Computed values

Within LDA, ZrTaO4(0 0 1) in P21/c, no. 14 (7.9 Å thick) (remark: doubtful: it includes the strain energy of another functional's geometry) is found to have a surface energy per unit area of 1.74 J m-2.

BaMgAuZn(11-20) in R3m, no. 160 (9.4 Å thick) was studied in mBEEF (remark: doubtful: it includes the strain energy of another functional's geometry), where its surface energy per unit area equals 0.66 J m-2.

Within PBEsol+D3(BJ), MgCd2Se3(0 1 0) in Imm2, no. 44 (19.2 Å thick) (remark: doubtful: it includes the strain energy of another functional's geometry) is found to have a surface energy per unit area of 0.60 J m-2.

Cs4TeHI(1 0 0) in I4mm, no. 107 (14.1 Å thick) was studied in r²SCAN, where its surface energy per unit area equals 0.19 J m-2.

Within BEEF-vdW, Ca2Fe2Ge2N(0 1 0) in C2/m, no. 12 (9.8 Å thick) (remark: doubtful: it includes the strain energy of another functional's geometry) is found to have a surface energy per unit area of 1.47 J m-2.

TiNi2Ga(1 1 0) in P4/mmm, no. 123 (4.3 Å thick) was studied in PET-OMat-S (machine-learned potential), where its surface energy per unit area equals 1.21 J m-2.

Ga2AsBi(1 1 0) in I-42d, no. 122 (6.4 Å thick) was studied in r²SCAN, where its surface energy per unit area equals 0.55 J m-2.

U2W(1 0 0) in I4/mmm, no. 139 (5.1 Å thick) was studied in r²SCAN, where its surface energy per unit area equals 2.37 J m-2.

Rb2PdH2(1 1 0) in I4/mmm, no. 139 (9.0 Å thick) was studied in r²SCAN, where its surface energy per unit area equals 0.22 J m-2.

Within PBEsol+D3(BJ), the (100) surface of Al5AsSb4 in Imm2 (8.6 Å film) (remark: doubtful: it includes the strain energy of another functional's geometry) is found to have a surface energy per unit area of 0.91 J m-2.

Within r²SCAN, ScGeSe(1 0 0) in P4/nmm, no. 129 (11.0 Å thick) is found to have a surface energy per unit area of 1.07 J m-2.

The (110) surface of Y3Pd2Al in P4/mmm (4.9 Å film) was studied in GGA-PBEsol, where its surface energy per unit area equals 1.13 J m-2.

The (110) surface of RuCo4Ni3 in Pmm2 (6.1 Å film) was studied in HSE (remark: doubtful: it includes the strain energy of another functional's geometry), where its surface energy per unit area equals 1.70 J m-2.

Within PET-OMAD-S (machine-learned potential), LaScZn2(1 1 0) in P4/mmm, no. 123 (4.9 Å thick) is found to have a surface energy per unit area of 0.95 J m-2.

Ag7Cu3(1 1 0) in P4/mmm, no. 123 (8.1 Å thick) was studied in r2SCAN+rVV10 (remark: doubtful: it includes the strain energy of another functional's geometry), where its surface energy per unit area equals 1.42 J m-2.

Within PET-OMat-S (machine-learned potential), Hf3Cu(1 1 0) in P4/mmm, no. 123 (11.0 Å thick) is found to have a surface energy per unit area of 1.65 J m-2.